First-principles data

crystal  space group  theory  result
Pt2Pd9Rh  P4/mmm  r²SCAN  sizes of spin moments (with spin-orbit coupling, Rh) 1.22 μB; sizes of spin moments (with spin-orbit coupling, Pt) 0.26 μB; net spin moment (with spin-orbit coupling) 4.57 μB per formula unit
TlTcS2O8  R-3  r²SCAN  sizes of spin moments (with spin-orbit coupling, Tc) 1.23 μB; net spin moment (with spin-orbit coupling) 2.00 μB per formula unit
TlPb2Cl6  P42/mnm  r2SCAN+rVV10  sizes of spin moments (with spin-orbit coupling, Tl) 0.21 μB
PaPbK2S4  P2/m  r2SCAN+rVV10  sizes of spin moments (with spin-orbit coupling, Pa) 0.85 μB